Simulation summary

Formula, Functional, Remark, "Common logarithm of the rate constant of the back reaction in s⁻¹ per site, at 300 °C and unit coverages"
*BHF2 → *BF2 + *H over Ir(111), harmonic transition-state theory on rev-vdW-DF2, this method missed its lab check on barriers; no saddle was found on the path; a reactant or product has no intact minimum, 3.8
conversion of adsorbed WF6 and adsorbed boron into adsorbed WF5 and adsorbed BF on W(110), harmonic transition-state theory on rev-vdW-DF2, this method missed its lab check on barriers; DFT didn't follow the whole path, -13.4